First-principles data

Bi₄Ca₃ [Cmcm, No. 63]
functional: r2SCAN+rVV10, with independent particles
imaginary refractive index k of the film at 193 nm: 1.93
n_film(193 nm): 1.07
absorber thickness for OD = 3 at λ = 193 nm: 58 nm

RhNi₅Fe₆ [Cmmm, No. 65]
functional: r2SCAN, with independent particles
imaginary refractive index k of the film at 193 nm: 1.72
n_film(193 nm): 1.09
absorber thickness for OD = 3 at λ = 193 nm: 65 nm

ZrSi₂ [Cmcm, No. 63]
functional: r2SCAN, with independent particles
imaginary refractive index k of the film at 193 nm: 2.95
n_film(193 nm): 1.70
absorber thickness for OD = 3 at λ = 193 nm: 36 nm

IrGaSr₂O₆ [C2/m, No. 12]
functional: r2SCAN, with independent particles
imaginary refractive index k of the film at 193 nm: 0.94
n_film(193 nm): 2.23
absorber thickness for OD = 3 at λ = 193 nm: 110 nm